According to EAM (force field), WCuAl<sub>4</sub> in Cmme (remark: doubtful: it relaxed to a cell whose proportions differ from the given one's by over 8%) has a softest optical mode frequency at q = 0 (negative if unstable) of 10.68 cm⁻¹. According to GGA-PBEsol, LaBiAl<sub>2</sub>O<sub>6</sub> in P4/nbm (remark: doubtful: it includes the strain energy of another functional's geometry) has an E − E(I-42m ordering) of 3.933 meV per atom. According to rev-vdW-DF2, AlBSb2 in C2/m has a N(E) within ~0.2 eV of E<sub>F</sub> of 0.274 states/eV per atom. According to GGA-PBE, Tl<sub>6</sub>PSbO<sub>6</sub> in Cm has a theoretical bandgap energy of 0.46 eV. According to vdW-DF-cx, monoclinic ZrO<sub>2</sub> (ε<sub>biax</sub> = -1.5% in the (001) plane) has a CBM effective mass of 1.40 mₑ. At the r²SCAN level, Ga<sub>6</sub>AsSb<sub>5</sub> in Cm (ε<sub>biax</sub> = +0.5% in the (001) plane) shows a strain-induced change in total energy of 0.474 meV per atom and a mean biaxial stress (tension positive) of 0.611 GPa. At the GGA-PBE level, SrSnO<sub>3</sub> in Cmcm shows a heat of formation of -2.17 eV atom⁻¹. At the GGA-PBE level, wurtzite ZnS in P6<sub>3</sub>mc (ε<sub>biax</sub> = -0.5% in the (0001) plane) shows a strain-induced change in total energy of 0.563 meV per atom and a mean biaxial stress (tension positive) of -0.726 GPa. According to r²SCAN, TlGa<sub>3</sub>AlP<sub>5</sub> in R3m has a CBM effective mass of 0.12 mₑ. At the GGA-PBEsol level, CdSnO<sub>3</sub> in R3c shows a hole effective mass (harmonic mean over directions) of 2.089 mₑ, a G<sub>H</sub> of 71.72 GPa, a Young's modulus (Voigt–Reuss–Hill average) of 187.6 GPa, a total energy with respect to the R-3 structure of 21.30 meV per atom and a Poisson's ratio (Voigt–Reuss–Hill average) of 0.308. At the PET-OMAD-S (machine-learned potential) level, Li6SiWO8 in Pm shows a bulk modulus B of 64 GPa. According to GGA-PBEsol, BiInO<sub>3</sub> in C2/m has a mean bond length between the Bi site and its 6 nearest neighbours of 2.422 Å. At the GGA-PBE level, hcp Tl (ε<sub>biax</sub> = +1% in the (0001) plane) (remark: doubtful) shows a strain-induced change in total energy of 0.712 meV per atom. At the GGA-PBE level, Cu<sub>3</sub>Te<sub>2</sub> in P4mm shows a N(E) within ~0.2 eV of E<sub>F</sub> of 0.385 states/eV per atom. At the HSEsol level, a free-standing 2D crystal of TiS<sub>2</sub> shows a theoretical bandgap energy of 0.49 eV. At the GGA-PBE level, SnSrTiZrO<sub>6</sub> in F-43m shows a theoretical E<sub>g</sub> (direct) of 2.497 eV. According to HSE06@PBE, LuBi<sub>2</sub>O<sub>4</sub>Cl in P4/mmm (ε<sub>biax</sub> = -0.5% in the (001) plane) has a theoretical bandgap energy of 2.57 eV. According to PET-MAD-S 1.6 (machine-learned potential), ordered Ba<sub>0.5</sub>Sr<sub>0.5</sub>TiO<sub>3</sub> in P4/mmm (+0.8% uniaxial strain parallel to [001]) has a strain-induced change in total energy of 0.600 meV per atom and a uniaxial stress σ (positive in tension) of 2.004 GPa. According to HSEsol, GeC<sub>7</sub> in P-43m (ε<sub>biax</sub> = +1% in the (001) plane) has a theoretical bandgap energy of 3.05 eV. At the PBE+D3(BJ) level, InPS2Te2 in C2 (remark: doubtful: the gap is so narrow that the bands may be inverted) shows a hole effective mass (harmonic mean over directions) of 0.625 mₑ. At the GGA-PBEsol level, Pb<sub>3</sub>Se<sub>2</sub>Te in P-3m1 (+1.5% (0001) biaxial strain, out-of-plane dimension fixed) shows a strain-induced change in total energy of 4.451 meV per atom and a mean biaxial stress (tension positive) of 1.591 GPa. At the HSE06 level, Lu4Y2O9 in R3 shows a theoretical E<sub>g</sub> (direct) of 5.833 eV. According to PBEsol+U, Li<sub>2</sub>MnF<sub>6</sub> in P-31c (+3% uniaxial strain parallel to [0001]) has a largest on-site spin moment of 2.858 μB. At the PET-OMAD-S (machine-learned potential) level, ordered Si<sub>0.5</sub>Ge<sub>0.5</sub> in P-3m1 shows a volume of 21.2 A^3/atom. According to GGA-PBE, LiSbS<sub>3</sub> in R3c has a heat of formation of -0.36 eV atom⁻¹. According to PBE+U, CaMg<sub>2</sub>Mn<sub>2</sub>O<sub>7</sub> in Cmc2<sub>1</sub> has a net magnetization of 0.50 μ_B/atom. According to GGA-PBE, Ta<sub>5</sub>NbN<sub>6</sub> in P-6 has a volume of 11.5 A^3/atom. According to GGA-PBE, a free-standing 2D crystal of Zn<sub>2</sub>NBr (under an in-plane biaxial strain of -1%) has a mean NN distance of 2.100 Å, a vertical distance between the top and bottom atoms of 3.694 Å, a smallest first-neighbour distance of zinc of 1.905 Å and a maximum distance from Zn to its first-shell neighbors of 2.032 Å. According to LDA, ordered Cs<sub>0.5</sub>K<sub>0.5</sub>GeBr<sub>3</sub> in Pm (remark: doubtful) has a hole effective mass (harmonic mean over directions) of 2.552 mₑ. At the LDA level, a free-standing 2D crystal of VSn<sub>2</sub>PtS<sub>8</sub> shows an electron work function of 6.06 eV. According to rev-vdW-DF2, 3R-MoSe2 in R3m has a volume of 20.6 A^3/atom. According to r²SCAN, KRbCu<sub>2</sub>O<sub>3</sub> in R-3m (at the lattice parameters of KRbSn<sub>2</sub>O<sub>3</sub>) has a N(E) within ~0.2 eV of E<sub>F</sub> of 0.495 states/eV per atom.